Relaxed structures from a DFT study of a Ga vacancy near the interface of HfO2 on GaN(0001)

They can include metastable forms and reference structures, such as a clean host or a free molecule. Learned potentials proposed many of the starting structures, and made any amorphous part.

A periodic cell (Ga74H4Hf36N75O73, charge +1), relaxed in r2SCAN:
262
Lattice="11.4785 0 0 -0.4415 11.47 0 0.3635 -0.1144 23.3649" pbc="T T T"
N 6.722 0.409 0.087
N 8.952 2.592 0.093
N 5.782 3.355 0.096
N 2.571 3.962 0.11
N 4.899 6.361 0.112
N 1.837 7.015 0.116
N 10.25 7.867 0.099
N 0.998 10.244 0.109
N 0.563 1.576 0.203
N 10.986 4.718 0.168
N 6.997 8.624 0.209
N 4.165 9.336 0.223
N 8.015 5.625 0.269
N 9.328 10.915 0.323
N 3.671 0.964 0.37
Ga 4.372 4.555 0.707
Ga 0.56 8.418 0.686
Ga 8.816 9.068 0.71
Ga 8.486 0.835 0.78
Ga 10.734 2.902 0.815
Ga 7.548 3.777 0.776
Ga 1.273 5.259 0.786
Ga 9.837 6.108 0.816
Ga 5.843 10.074 0.826
Ga 2.795 10.585 0.762
Ga 5.394 1.61 0.873
Ga 2.249 2.192 0.883
Ga 6.628 6.847 0.933
Ga 3.555 7.587 0.862
Ga -0.341 11.364 0.983
N 4.449 4.557 2.715
N 0.52 8.378 2.697
N 8.888 9.124 2.717
N 8.473 0.75 2.753
N 5.383 1.523 2.808
N 2.271 2.24 2.827
N 10.682 2.992 2.792
N 7.581 3.801 2.754
N 1.365 5.305 2.755
N 9.785 6.089 2.776
N 6.672 6.841 2.842
N 3.583 7.604 2.799
N 5.83 9.96 2.789
N 2.733 10.651 2.758
N -0.372 11.4 2.882
Ga 6.718 0.257 3.421
Ga 3.612 0.962 3.401
Ga 8.906 2.522 3.407
Ga 5.802 3.32 3.386
Ga 2.699 4.043 3.39
Ga 11.093 4.791 3.405
Ga 8.028 5.574 3.419
Ga 4.893 6.318 3.41
Ga 1.804 7.092 3.386
Ga 10.232 7.884 3.373
Ga 7.139 8.651 3.396
Ga 4.062 9.398 3.388
Ga 0.985 10.122 3.417
Ga 9.312 10.898 3.408
Ga 0.509 1.732 3.459
N 5.815 3.29 5.343
N 10.226 7.87 5.348
N 6.711 0.222 5.369
N 3.608 0.972 5.356
N 0.504 1.745 5.401
N 8.908 2.512 5.374
N 2.709 4.044 5.351
N 11.101 4.803 5.372
N 8.025 5.576 5.372
N 4.919 6.335 5.361
N 1.821 7.095 5.353
N 7.144 8.635 5.354
N 4.055 9.386 5.351
N 0.959 10.144 5.371
N 9.333 10.912 5.365
Ga 8.472 0.723 6.013
Ga 5.377 1.494 5.965
Ga 2.282 2.251 5.982
Ga 10.668 3.029 6.034
Ga 7.582 3.791 5.992
Ga 4.477 4.551 5.97
Ga 1.386 5.316 6.003
Ga 9.791 6.092 6.008
Ga 6.69 6.858 5.985
Ga 3.588 7.609 5.983
Ga 0.504 8.366 6.01
Ga 8.903 9.135 6.017
Ga 5.818 9.901 5.987
Ga 2.727 10.655 5.985
Ga 11.102 11.42 5.997
N 5.39 1.47 7.907
N 2.289 2.244 7.928
N 7.59 3.784 7.945
N 4.491 4.536 7.905
N 6.697 6.863 7.938
N 5.819 9.889 7.935
N 2.722 10.651 7.93
N 11.546 -0.035 7.95
N 8.477 0.707 7.966
N 10.681 3.034 8.005
N 1.396 5.312 7.966
N 9.79 6.088 7.972
N 3.592 7.599 7.95
N 0.501 8.369 7.964
N 8.91 9.14 7.976
Ga 3.625 0.969 8.541
Ga 5.811 3.255 8.53
Ga 2.736 4.026 8.55
Ga 6.7 0.194 8.582
Ga 0.538 1.733 8.601
Ga 8.901 2.491 8.585
Ga 11.111 4.835 8.649
Ga 8.012 5.582 8.58
Ga 4.926 6.322 8.568
Ga 1.834 7.104 8.631
Ga 10.216 7.866 8.648
Ga 7.143 8.643 8.626
Ga 4.055 9.378 8.593
Ga 0.948 10.164 8.573
Ga 9.364 10.913 8.646
N 5.049 6.178 10.449
N 6.717 0.194 10.523
N 3.643 0.987 10.464
N 8.896 2.475 10.55
N 5.821 3.216 10.455
N 2.768 4.008 10.487
N 7.995 5.576 10.525
N 1.646 7.064 10.539
N 4.089 9.565 10.481
N 0.936 10.191 10.507
N 0.565 1.75 10.569
N 10.191 7.874 10.603
N 7.141 8.668 10.58
N 9.387 10.925 10.608
N 11.108 4.842 10.654
Ga 10.679 3.017 11.085
Ga 7.55 3.777 11.055
Ga 4.519 4.499 11.149
Ga 2.701 10.671 11.122
Ga 8.456 0.664 11.184
Ga 5.394 1.458 11.176
Ga 2.361 2.245 11.151
Ga 1.5 5.275 11.169
Ga 6.661 6.9 11.163
Ga 0.488 8.453 11.162
Ga 11.584 -0.027 11.28
Ga 9.716 6.116 11.315
Ga 5.783 9.914 11.287
Ga 8.891 9.16 11.366
O 10.599 2.801 12.929
O 7.509 3.686 12.913
H 8.849 9.246 12.912
O 2.494 11.054 12.878
O 5.374 1.279 12.973
O 2.497 2.398 13.028
O 4.812 4.214 12.958
O 2.084 5.285 12.961
O 6.37 6.911 12.98
O 0.546 8.63 13.024
O 0.336 0.087 13.138
O 8.313 0.624 13.088
O 9.217 6.243 13.068
O 5.66 9.963 13.12
O 3.249 8.112 13.424
Hf 8.813 2.485 13.909
Hf 1.597 7.094 13.882
Hf 0.694 1.933 14.011
Hf 6.464 5.129 14.091
Hf 3.918 0.836 14.192
Hf 5.057 8.059 14.179
Hf 3.353 4.361 14.362
Hf 1.254 10.172 14.351
O 4.691 6.036 14.603
Hf 6.871 11.098 14.62
O 11.43 5.985 14.702
O 8.936 4.126 15.047
Hf 9.445 6.208 15.012
O 6.764 9.045 14.993
O 1.896 0.823 15.167
O 1.486 3.422 15.214
O 3.095 10.474 15.196
O 10.456 1.856 15.37
O 7.752 1.728 15.518
O 3.987 2.548 15.46
O 2.408 5.927 15.456
O 1.393 8.279 15.538
O 5.575 0.406 15.557
O 7.427 6.351 15.574
O 6.031 4.116 15.775
O -0.147 10.199 15.795
O 8.536 10.737 15.862
O 9.682 7.963 16.228
O 4.296 8.397 16.18
Hf 0.685 4.972 16.33
Hf 7.811 8.854 16.643
Hf 10.689 0.184 16.679
Hf 6.009 2.243 16.704
Hf 9.356 3.154 16.9
O 9.944 5.27 16.864
Hf 4.208 10.405 16.874
Hf 2.518 2.218 17.036
Hf 2.971 7.158 17.014
Hf -0.015 8.604 17.163
O 6.245 10.189 17.163
O 4.65 5.871 17.306
O 2.416 4.344 17.38
Hf 6.686 5.48 17.413
O 0.83 1.229 17.545
O 7.53 3.46 17.591
O 11.363 3.635 17.63
O 0.669 6.592 17.566
O 3.543 0.525 17.717
O 6.903 7.515 17.913
O 2.039 8.912 17.89
O 9.792 1.451 18.048
O 4.427 2.84 18.103
O 10.641 10.219 18.198
O 6.109 0.937 18.363
O 8.21 9.589 18.668
Hf 3.828 4.741 18.784
O 8.41 5.79 18.833
Hf 10.395 5.62 18.858
O 4.424 9.867 18.873
O 3.072 6.735 19.088
Hf 11.521 2.268 19.189
O 5.869 4.862 19.244
O 10.339 7.654 19.154
Hf 6.39 10.586 19.173
O 2.14 2.703 19.337
Hf 4.318 1.155 19.617
O 10.061 3.719 19.653
Hf 7.955 7.604 19.692
Hf 2.849 8.96 19.722
Hf 9.644 10.492 19.954
O 11.393 0.583 20.325
O 2.335 10.754 20.348
O 8.359 0.189 20.436
O 6.453 8.931 20.434
O 5.537 2.523 20.699
O 1.338 5.123 20.708
O 5.705 0.072 20.759
O 1.331 7.912 20.83
O 3.893 4.718 20.95
O 9.027 8.78 21.038
Hf 6.15 4.427 21.138
O 10.067 5.896 21.099
O 3.995 7.948 21.143
O 6.905 6.47 21.173
O 11.171 9.877 21.244
O 11.679 2.86 21.313
O 7.925 3.426 21.285
Hf 10.823 7.845 21.293
O 2.954 1.494 21.366
Hf 2.147 3.354 21.407
Hf 2.618 6.45 21.374
Hf 7.081 1.348 21.497
Hf 1.432 -0.037 21.611
Hf 9.978 3.929 21.665
Hf 5.796 8.016 22.026
H 8.274 5.747 22.642
H 3.986 0.955 22.715
H 9.794 10.801 22.676

A periodic cell (Ga74H4Hf36N75O73, charge +2, net moment 1 μB), relaxed in r2SCAN:
262
Lattice="11.4785 0 0 -0.4415 11.47 0 0.3635 -0.1144 23.3649" pbc="T T T"
N 6.722 0.426 0.087
N 8.94 2.603 0.079
N 5.771 3.394 0.082
N 2.561 3.992 0.116
N 10.967 4.729 0.148
N 4.881 6.393 0.138
N 10.259 7.87 0.089
N 1.001 10.256 0.118
N 0.574 1.605 0.166
N 1.834 7.031 0.185
N 7.012 8.64 0.22
N 4.165 9.35 0.218
N 8.009 5.641 0.276
N 9.331 10.932 0.327
N 3.668 0.985 0.372
Ga 4.366 4.577 0.742
Ga 0.546 8.438 0.725
Ga 8.831 9.079 0.728
Ga 8.484 0.848 0.803
Ga 10.726 2.916 0.824
Ga 7.543 3.794 0.793
Ga 1.243 5.261 0.822
Ga 9.832 6.116 0.839
Ga 2.8 10.603 0.782
Ga 5.393 1.635 0.874
Ga 2.242 2.207 0.903
Ga 3.554 7.617 0.928
Ga 5.847 10.088 0.857
Ga 6.636 6.861 0.964
Ga -0.336 11.403 0.98
N 4.433 4.577 2.738
N 0.498 8.399 2.723
N 8.878 9.14 2.732
N 8.461 0.767 2.768
N 5.374 1.543 2.807
N 2.257 2.259 2.835
N 10.664 3.007 2.797
N 7.568 3.821 2.764
N 1.338 5.319 2.777
N 9.764 6.107 2.795
N 3.568 7.628 2.849
N 5.822 9.98 2.808
N 2.722 10.671 2.77
N 6.656 6.86 2.867
N -0.384 11.422 2.882
Ga 6.704 0.278 3.444
Ga 3.602 0.986 3.413
Ga 8.89 2.54 3.427
Ga 5.792 3.334 3.401
Ga 2.677 4.059 3.405
Ga 11.065 4.805 3.43
Ga 8.01 5.591 3.449
Ga 4.881 6.337 3.445
Ga 1.777 7.107 3.407
Ga 10.21 7.899 3.404
Ga 7.128 8.672 3.424
Ga 4.054 9.431 3.418
Ga 0.97 10.146 3.431
Ga 9.303 10.914 3.424
Ga 0.491 1.751 3.47
N 6.69 0.24 5.392
N 3.59 0.995 5.369
N 0.476 1.76 5.415
N 8.878 2.535 5.399
N 5.799 3.303 5.357
N 2.674 4.058 5.361
N 11.063 4.822 5.4
N 7.99 5.596 5.409
N 4.892 6.353 5.4
N 1.783 7.11 5.373
N 10.19 7.886 5.382
N 7.122 8.651 5.387
N 4.043 9.418 5.377
N 0.936 10.159 5.389
N 9.308 10.924 5.387
Ga 8.451 0.742 6.028
Ga 5.359 1.512 5.986
Ga 2.255 2.264 5.988
Ga 10.641 3.043 6.045
Ga 7.553 3.812 6.028
Ga 4.448 4.547 5.957
Ga 1.353 5.325 6.014
Ga 9.753 6.109 6.043
Ga 6.665 6.882 6.022
Ga 3.549 7.644 5.968
Ga 0.468 8.384 6.026
Ga 5.808 9.923 6.022
Ga 2.704 10.68 5.996
Ga 11.077 11.435 6.009
Ga 8.874 9.152 6.057
N 5.364 1.495 7.939
N 2.251 2.256 7.94
N 4.444 4.524 7.891
N 3.533 7.647 7.938
N 2.694 10.67 7.945
N 11.515 -0.025 7.971
N 8.453 0.732 7.99
N 10.646 3.047 8.027
N 7.55 3.818 8.004
N 1.352 5.317 7.992
N 9.726 6.107 8.026
N 6.627 6.892 8.01
N 0.454 8.379 7.992
N 8.866 9.152 8.035
N 5.811 9.911 7.984
Ga 4.827 6.323 8.432
Ga 3.593 0.988 8.538
Ga 6.68 0.228 8.6
Ga 0.504 1.744 8.598
Ga 8.869 2.513 8.598
Ga 5.763 3.281 8.559
Ga 2.703 4.029 8.553
Ga 7.941 5.624 8.642
Ga 1.797 7.115 8.582
Ga 4.035 9.403 8.567
Ga 0.923 10.174 8.57
Ga 11.054 4.847 8.65
Ga 10.176 7.881 8.688
Ga 7.107 8.659 8.715
Ga 9.332 10.934 8.661
N 4.605 6.152 10.354
N 3.612 0.997 10.471
N 5.763 3.277 10.507
N 2.744 3.991 10.506
N 1.575 7.024 10.532
N 4.106 9.675 10.478
N 0.915 10.188 10.518
N 6.707 0.261 10.561
N 0.536 1.759 10.587
N 8.869 2.51 10.578
N 7.885 5.646 10.631
N 9.376 10.982 10.639
N 11.04 4.85 10.682
N 10.179 7.871 10.671
N 7.208 8.768 10.724
O 5.029 7.291 10.859
Ga 2.328 2.237 11.122
Ga 10.65 3.018 11.098
Ga 7.51 3.793 11.054
Ga 1.424 5.204 11.141
Ga 2.657 10.717 11.115
Ga 8.438 0.709 11.214
Ga 5.359 1.498 11.161
Ga 0.462 8.464 11.181
Ga 11.574 -0.017 11.271
Ga 4.469 4.465 11.269
Ga 5.811 10.008 11.287
Ga 9.666 6.114 11.367
Ga 8.965 9.239 11.429
Ga 6.853 7.059 11.485
O 7.519 3.6 12.916
O 1.969 5.146 12.924
O 2.515 11.005 12.897
O 5.253 1.473 12.965
O 2.469 2.406 13.045
O 10.623 2.779 12.96
O 0.658 8.574 13.033
H 9.006 9.281 12.98
O 0.333 0.013 13.148
O 4.821 4.547 13.142
O 9.009 6.195 13.137
O 8.3 0.635 13.169
O 5.555 10.11 13.153
O 6.226 6.887 13.265
O 3.395 7.801 13.333
Hf 1.673 6.982 13.841
Hf 8.867 2.461 13.946
Hf 0.668 1.808 14.037
Hf 6.775 5.057 14.135
Hf 5.073 8.406 14.125
Hf 3.973 0.752 14.211
Hf 3.202 4.058 14.252
Hf 1.305 10.093 14.373
O 11.475 5.919 14.684
Hf 6.999 11.146 14.815
O 6.928 9.088 14.926
O 8.784 4.165 15.047
O 1.961 0.717 15.145
Hf 9.53 6.236 15.082
O 3.229 10.315 15.134
O 1.464 3.287 15.272
O 2.663 5.778 15.304
O 10.472 1.834 15.386
O 3.988 2.489 15.487
O 1.511 8.182 15.493
O 5.605 0.418 15.581
O 7.826 1.733 15.627
O 5.997 4.201 15.705
O 7.505 6.417 15.675
O -0.062 10.136 15.838
O 8.626 10.709 15.965
O 4.424 8.315 16.101
Hf 0.735 4.893 16.338
O 9.749 7.946 16.27
Hf 10.774 0.126 16.744
Hf 7.823 8.749 16.666
Hf 5.979 2.245 16.757
O 10.015 5.219 16.833
Hf 9.331 3.099 16.95
Hf 3.02 7.094 16.945
Hf 4.234 10.366 16.907
Hf 2.54 2.198 17.113
O 6.293 10.183 17.097
O 4.669 5.823 17.241
Hf 0.086 8.553 17.226
O 2.445 4.339 17.375
Hf 6.67 5.5 17.445
O 0.843 6.567 17.427
O 0.868 1.188 17.578
O 7.494 3.487 17.587
O 11.387 3.594 17.634
O 3.59 0.491 17.729
O 2.161 8.922 17.823
O 6.818 7.529 17.973
O 9.806 1.428 18.055
O 4.445 2.831 18.124
O 10.691 10.185 18.231
O 6.154 0.911 18.332
O 8.236 9.534 18.664
Hf 3.832 4.756 18.82
O 8.459 5.871 18.774
Hf 10.41 5.603 18.867
O 4.507 9.794 18.86
O 3.116 6.728 19.002
O 10.694 7.618 19.097
Hf 11.523 2.259 19.227
Hf 6.442 10.565 19.167
O 2.118 2.732 19.325
O 5.868 4.89 19.267
O 10.029 3.705 19.627
Hf 4.349 1.11 19.678
Hf 2.913 8.874 19.71
Hf 7.86 7.581 19.777
Hf 9.684 10.452 19.97
O 11.433 0.554 20.34
O 8.397 0.152 20.436
O 2.423 10.691 20.363
O 6.473 8.956 20.504
O 5.757 0.044 20.738
O 5.566 2.486 20.702
O 1.404 5.145 20.774
O 1.447 7.895 20.891
O 3.921 4.68 20.967
O 10.069 5.893 21.037
O 9.107 8.681 20.953
O 4.057 7.857 21.098
Hf 6.14 4.397 21.193
O 6.886 6.451 21.213
O 11.211 9.832 21.236
O 2.972 1.486 21.316
O 11.657 2.885 21.279
O 7.926 3.413 21.272
Hf 10.92 7.795 21.287
Hf 7.131 1.334 21.51
Hf 2.131 3.344 21.457
Hf 2.687 6.427 21.528
Hf 1.49 -0.099 21.616
Hf 9.97 3.928 21.683
Hf 5.782 8.04 22.117
H 3.989 0.971 22.719
H 8.261 5.77 22.652
H 9.787 10.842 22.68

A periodic cell (Ga74H4Hf36N75O73, charge +4, net moment 1 μB), relaxed in r2SCAN:
262
Lattice="11.4785 0 0 -0.4415 11.47 0 0.3635 -0.1144 23.3649" pbc="T T T"
N 8.904 2.636 0.008
N 5.762 3.444 0.04
N 6.718 0.451 0.06
N 0.575 1.657 0.102
N 2.557 4.038 0.13
N 10.942 4.762 0.121
N 4.864 6.427 0.119
N 10.264 7.897 0.053
N 0.987 10.295 0.092
N 8.002 5.669 0.24
N 1.839 7.082 0.227
N 7.006 8.658 0.191
N 4.158 9.372 0.189
N 3.649 1.026 0.298
N 9.33 10.969 0.275
Ga 4.36 4.612 0.731
Ga 0.54 8.48 0.71
Ga 8.83 9.111 0.668
Ga 2.794 10.636 0.732
Ga 8.48 0.878 0.766
Ga 5.382 1.67 0.82
Ga 10.693 2.948 0.756
Ga 7.534 3.824 0.758
Ga 1.222 5.298 0.816
Ga 9.821 6.146 0.808
Ga 5.844 10.114 0.82
Ga 2.234 2.244 0.877
Ga 6.634 6.884 0.943
Ga 3.562 7.656 0.942
Ga -0.345 11.452 0.936
N 8.464 0.782 2.727
N 10.663 3.017 2.745
N 7.569 3.827 2.73
N 4.441 4.592 2.728
N 0.502 8.42 2.7
N 8.885 9.159 2.679
N 2.73 10.694 2.725
N 5.372 1.56 2.757
N 2.261 2.272 2.806
N 1.341 5.332 2.766
N 9.769 6.122 2.761
N 6.661 6.869 2.848
N 5.825 9.996 2.771
N -0.381 11.448 2.834
N 3.58 7.641 2.857
Ga 6.707 0.297 3.396
Ga 3.608 1.003 3.38
Ga 0.492 1.77 3.434
Ga 8.898 2.548 3.388
Ga 5.798 3.338 3.371
Ga 2.683 4.068 3.377
Ga 11.066 4.807 3.388
Ga 8.023 5.591 3.404
Ga 4.892 6.343 3.429
Ga 1.774 7.121 3.377
Ga 10.211 7.917 3.356
Ga 7.141 8.692 3.369
Ga 4.059 9.456 3.379
Ga 0.972 10.174 3.381
Ga 9.309 10.931 3.373
N 6.702 0.24 5.349
N 3.607 1.001 5.342
N 5.811 3.289 5.34
N 2.698 4.049 5.344
N 10.204 7.886 5.33
N 7.144 8.655 5.338
N 4.05 9.423 5.342
N 0.945 10.17 5.338
N 9.324 10.927 5.338
N 0.493 1.762 5.385
N 8.893 2.522 5.362
N 11.088 4.806 5.359
N 8.023 5.571 5.367
N 4.916 6.342 5.415
N 1.792 7.104 5.351
Ga 4.462 4.516 5.931
Ga 6.729 6.877 5.929
Ga 3.554 7.652 5.897
Ga 2.706 10.688 5.944
Ga 8.464 0.73 5.989
Ga 5.377 1.495 5.97
Ga 2.267 2.258 5.969
Ga 10.65 3.033 6.011
Ga 7.571 3.787 5.992
Ga 1.372 5.308 5.974
Ga 9.792 6.103 5.978
Ga 0.475 8.4 5.964
Ga 8.901 9.159 6
Ga 5.822 9.923 5.959
Ga 11.086 11.436 5.968
N 11.529 -0.038 7.935
N 5.394 1.462 7.938
N 2.279 2.245 7.936
N 4.479 4.526 7.931
N 3.566 7.611 7.918
N 0.477 8.386 7.928
N 5.821 9.876 7.919
N 2.7 10.66 7.89
N 8.467 0.69 7.957
N 10.656 3.022 7.996
N 7.564 3.764 7.972
N 1.395 5.283 7.963
N 9.79 6.085 7.951
N 6.712 6.849 7.951
N 8.901 9.142 7.976
Ga 4.921 6.334 8.139
Ga 3.614 0.958 8.514
Ga 8.036 5.552 8.549
Ga 1.785 7.099 8.469
Ga 4.036 9.399 8.477
Ga 0.938 10.173 8.535
Ga 6.714 0.166 8.584
Ga 0.514 1.723 8.566
Ga 8.888 2.459 8.574
Ga 5.788 3.244 8.564
Ga 2.73 4.007 8.566
Ga 11.095 4.814 8.601
Ga 10.206 7.863 8.616
Ga 7.146 8.641 8.604
Ga 9.356 10.916 8.641
O 1.58 7.048 10.344
N 4.081 9.61 10.383
N 3.636 0.942 10.45
N 5.766 3.198 10.525
N 2.75 3.964 10.549
N 8.073 5.499 10.504
N 0.937 10.164 10.49
N 6.747 0.075 10.566
N 0.517 1.708 10.553
N 8.876 2.416 10.556
N 11.127 4.794 10.625
N 10.204 7.844 10.595
N 7.174 8.625 10.574
N 9.388 10.928 10.636
N 4.556 6.555 10.816
Ga 7.545 3.717 11.019
Ga 5.419 1.332 11.117
Ga 2.29 2.127 11.107
Ga 10.649 2.982 11.061
Ga 1.458 5.287 11.083
Ga 0.492 8.416 11.074
Ga 2.676 10.665 11.121
Ga 8.446 0.629 11.276
Ga 9.824 6.061 11.3
Ga 7.199 6.929 11.312
Ga 8.966 9.176 11.347
Ga 5.775 9.785 11.276
Ga 11.145 11.412 11.296
N 3.946 7.223 11.443
Ga 4.366 3.995 11.527
O 2.125 5.707 12.709
O 5.441 1.112 12.92
O 10.564 2.832 12.934
O 7.467 3.58 12.855
O 6.492 6.62 12.908
O 0.77 8.543 12.934
H 8.886 9.181 12.891
O 2.631 10.797 12.937
O 2.489 1.98 12.98
O 5.298 9.251 12.965
O 9.27 6.297 13.068
O 0.4 0.052 13.17
O 8.323 0.638 13.268
O 4.713 4.003 13.287
Hf 0.689 2.024 14.012
Hf 8.836 2.504 13.961
Hf 1.255 6.868 13.973
Hf 3.958 0.848 14.084
Hf 6.508 4.919 14.093
Hf 1.205 10.116 14.323
Hf 5.624 7.951 14.356
O 4.73 6.134 14.532
O 11.285 5.794 14.683
O 1.583 3.657 14.775
O 7.151 9.165 14.901
O 8.473 4.239 15.017
Hf 9.317 6.122 15.044
Hf 7.169 11.256 15.1
Hf 3.706 4.464 15.183
O 10.35 2.011 15.37
O 1.532 8.293 15.44
O 2.868 10.742 15.353
O 2.351 5.996 15.463
O 7.246 6.477 15.517
O 5.622 0.432 15.564
O 1.344 0.993 15.593
O 3.887 2.321 15.623
O 7.824 1.783 15.755
O 5.771 4.063 15.791
O 11.297 10.05 15.787
O 4.375 8.51 16.01
O 8.774 10.807 16.141
Hf 0.701 4.751 16.29
O 9.681 7.784 16.312
Hf 11.098 0.266 16.729
O 10.052 4.936 16.795
Hf 7.928 8.819 16.758
Hf 4.245 10.472 16.828
Hf 5.873 2.196 16.867
Hf 3.004 7.288 16.9
Hf 9.253 2.981 17.041
O 6.377 10.268 17.034
O 2.589 4.172 17.06
O 4.5 5.764 17.095
Hf 2.428 2.056 17.219
Hf 0.016 8.561 17.24
O 0.242 3.124 17.323
Hf 6.569 5.517 17.465
O 0.609 6.446 17.456
O 7.395 3.518 17.622
O 3.615 0.465 17.842
O 6.783 7.57 17.929
O 2.014 8.899 17.87
O 1.042 0.89 18.126
O 9.887 1.386 18.093
O 4.364 2.78 18.245
O 10.692 10.196 18.19
O 6.162 0.882 18.385
O 8.391 5.932 18.617
Hf 10.343 5.755 18.727
O 8.242 9.521 18.695
Hf 3.658 4.723 18.817
O 4.515 9.763 18.758
O 3.048 6.715 18.912
O 10.598 7.737 19.089
O 5.706 4.952 19.226
Hf 6.442 10.539 19.17
Hf 11.53 2.287 19.269
O 1.992 3.244 19.347
O 10.09 3.804 19.363
Hf 2.911 8.904 19.708
Hf 4.361 1.029 19.753
Hf 7.889 7.591 19.807
Hf 9.721 10.483 19.94
O 8.39 0.15 20.396
O 2.546 10.717 20.448
O 11.33 0.626 20.49
O 6.485 8.935 20.485
O 5.566 2.459 20.736
O 5.791 -0.005 20.772
O 9.953 5.967 20.899
O 1.483 7.947 20.894
O 3.838 4.711 20.966
O 1.278 5.307 21.05
O 4.083 7.872 21.024
O 9.118 8.728 20.987
O 2.829 1.59 21.134
O 11.284 9.832 21.123
O 11.548 2.976 21.249
O 7.923 3.464 21.163
Hf 6.085 4.387 21.16
O 6.876 6.432 21.183
Hf 10.944 7.813 21.269
Hf 7.17 1.331 21.487
Hf 2.034 3.459 21.506
Hf 1.483 -0.068 21.594
Hf 9.912 4.024 21.587
Hf 2.707 6.489 21.603
Hf 5.77 8.045 22.106
H 3.984 1.017 22.648
H 8.221 5.805 22.62
H 9.772 10.91 22.627
